Computed values

Formula	Symmetry	Functional	Volume [Å³ per atom]
trigonal SrPbCu<sub>2</sub>As<sub>2</sub>	P-3m1	DFT (r2SCAN)	22